formula	symmetry	system	method	E − E(P63/m) [meV/atom]
β-Si3N4	P63/m	started as P63	LDA	0.00